| compound | theory | remark | result |
|---|---|---|---|
| cubic LiBr(110) on a tetragonal Bi$_2$O$_2$Se(103) substrate, lattice match 2 | r²SCAN+rVV10 | - | work of separation 0.594 J/m²; shortest distance across 1.89 Å; interface dipole 0.822 eV |
| Cr(110) in contact with rhombohedral trifluoride-structured AlF$_3$(11$\bar{2}$0) | r²SCAN+rVV10 | this method failed a lab check: a work of adhesion's change between two substrates | work of separation 0.830 J/m²; work of adhesion (at most twice the metal's surface energy) 0.827 J/m²; contact angle 137 degrees |
| cubic SrTiO$_3$(100) on a monoclinic Ta$_2$O$_5$(110) substrate | r²SCAN+rVV10 | - | work of separation 1.57 J/m²; shortest distance across 1.85 Å; interface dipole -0.156 eV |
| hexagonal Sc$_5$Si$_3$(0001) on a hexagonal Ti$_2$AlC(0001) substrate | r²SCAN+rVV10 | - | work of separation 3.56 J/m²; shortest distance across 2.63 Å; contact potential -0.579 eV |
| orthorhombic MoP$_2$(010) on a cubic CaS(100) substrate | r²SCAN+rVV10 | this method failed a lab check: work of separation | work of separation 0.426 J/m² |
| tetragonal YPO$_4$(110) on a zircon-type HfSiO$_4$(110) substrate, lattice match 2 | r²SCAN+rVV10 | - | work of separation 2.84 J/m²; shortest distance across 2.20 Å; interface dipole -0.734 eV |
| Fm-3m Ag(111) on F-43m ZnS(111)A | r²SCAN+rVV10 | this method failed a lab check: work of separation | work of separation 0.896 J/m² |
| trigonal MgCl$_2$(0001) on a tetragonal AuI(001) substrate | r²SCAN+rVV10 | - | work of separation 0.171 J/m²; shortest distance across 3.74 Å; interface dipole 0.00794 eV |